DFT results

With PBEsol ΔSCF on r²SCAN+rVV10 geometries, we obtain for a surface In atom (bonded to 5 O, and to O of the adsorbate; 1.4 Å below the adsorbate-free surface's top heavy atom; one of 2 alike) beside reacted hexafluoroacetylacetone (enol) (split into C5HF6O2 (on In) and H (on O)) on bixbyite-phase In2O3(111) after hydroxylation, with 3.4 OH/nm² in bridging positions (surface coverage 0.56 nm⁻²) (remark: its lab check passed, but had no case like this; its calibration, in a metal, may not carry over; other products may be lower) a BE(In 3d5/2) relative to E_vac of the surface prior to adsorption (single-line experimental calibration) of 448.48 eV.